Simulation summary

PBE predicts that HfN (#186) has a calculated energy band gap of 0.00 eV. As measured, HfN (Fm-3m) has a band gap of 0 eV (a metal, no gap).

MACE-MPA-0 (machine-learned potential) gives GeTiO4 (Cmmm) a formation energy from the elements of -2.48 eV per atom.

LDA gives Bi2SbS3 (P-3m1) (at 1 GPa) a volume of 22.7 Å³ per atom.

rSCAN predicts that HfSnO4 (#65) has a calculated smallest direct gap of 3.093 eV.

PBE+U gives CdCo2O4 (Fd-3m) a maximum local spin moment of 0.000 μB.

PBEsol predicts that HfGeSi2O8 (#119) (biaxial ε∥ = -1%, (001) plane) has a directionally averaged hole effective mass (harmonic mean) of 1.905 m_e and an average in-plane stress (σxx + σyy)/2 (tensile > 0) of -3.710 GPa.

PBE predicts that GaIn4AsSb4 (#160) has a formation energy from the elements of -0.13 eV per atom.

PBE gives Ti2LaKO6 (#38) (+1% strain applied along the [001] axis) a static dielectric constant ε0 of 152.7.

PBE predicts that BaPbLaPO6 (F-43m) has a calculated smallest direct gap of 2.885 eV.

MACE-MPA-0 (machine-learned potential) gives Mn3W2Si (#194) (-1.2% strain applied along the [0001] axis) a ΔE vs. the undeformed cell of 1.459 meV/atom and a uniaxial stress (+ tensile, − compressive) of -3.141 GPa.

SevenNet-0 (machine-learned potential) predicts that Ni3PtGeSi3 (#6) (remark: without LO-TO splitting) has a maximum zone-center phonon frequency (no LO-TO splitting) of 359 cm⁻¹.

MACE-MPA-0 (machine-learned potential) gives GaInCs2Se4 (#121) a volume of 34.5 Å³ per atom.

MACE-MPA-0+D3(BJ) (machine-learned potential) predicts that GaIn3Se4 (#156) (-2% strain applied along the [1-100] axis) has a volume of 28.7 Å³ per atom.

EAM (force field) predicts that Al4Cu (#166) has an incompressibility of 86 GPa.

PBE gives a 2D sheet of Mo2W2S7Se (biaxially strained in plane by +1%) a calculated energy band gap of 1.46 eV.

PBE predicts that IrFeP (#38) (biaxial ε∥ = -2%, (001) plane) has a lattice parameter a of 3.593 angstrom, a unit-cell parameter b of 10.31 angstrom, a lattice constant c of 6.147 angstrom, a ρ of 12.21 g/cc, a mean NN distance of 2.250 angstrom and a minimum first-shell coordination distance d_min of Ir of 2.257 angstrom.